First-principles data

| formula | symmetry | case | theory | result |
|---|---|---|---|---|
| cubic WC | - | -1.5% biaxial (110) strain at constant perpendicular cell length | DFT-PBEsol | D(E) averaged from about 0.2 eV below to about 0.2 eV above EF 0.501 states/eV per atom; strain energy Es 13.17 meV per atom; avg. in-plane stress (+ = tension) -14.51 GPa |
| HfPtSi2 | Pmn2_1 | - | DFT-r2SCAN | D(E) averaged from about 0.2 eV below to about 0.2 eV above EF 0.280 states/eV per atom |